formula	space group	case	functional	remark	result
adsorbed IrF4 on Ir(211)	-	-	rev-vdW-DF2	this method missed its lab check; some starts fell apart, so it may be short-lived	adsorbate binding energy (negative = attractive) -3.29 eV; E_form (ref. Ir(s), HF(g), H2(g)) 1.49 eV
monoclinic ZrO2	P2_1/c	Si substitutional on Zr, charge 0, C1 symmetry, local vibrational mode: the highest of 3, mainly a stretch of O-Si	r2SCAN	its lab check passed, but had no case like this; the structure may be metastable in r2SCAN	harmonic vibrational frequency shift on substituting ³⁰Si for the defect's ²⁸Si -9.1 1/cm; Δω_harm (¹⁶O → ¹⁸O at an O site 1.64 Å from the defect Si) -26.0 1/cm